| compound | case | functional | remark | log10 of the probability of reaction per impinging gas molecule at 300 °C, provided the layer does not block it |
|---|---|---|---|---|
| bond-breaking step NH3* → NH2* + H* on chlorine-precovered molybdenum (321), 7.2 Cl nm⁻² | cell cross-section 1.11 nm^2 | harmonic transition-state theory on r²SCAN+rVV10//rev-vdW-DF2 | the same calculation in rev-vdW-DF2 missed its lab check on clean surfaces' barriers; any barrier to entering the layer is left out | -0.5 |
| Ru(acac)3* → Ru(acac)2* + acac* on H-precovered Ru(10-15) (8.9 H/nm²) | 1.69 nm² cell, acac: acetylacetonate | harmonic transition-state theory on RPBE//rev-vdW-DF2 | may be too fast, as any rise to the separated fragments isn't counted | -22.1 |
| elementary step (CH3)2NNH2* → N(CH3)2* + NH2* on the Rh(111) surface precovered by acetylacetonate (1.9 per nm²) | 1.57 nm² cell, acac: acetylacetonate | harmonic transition-state theory on RPBE//rev-vdW-DF2 | any barrier to entering the layer is left out; may be too fast, as any rise to the separated fragments isn't counted | -7.2 |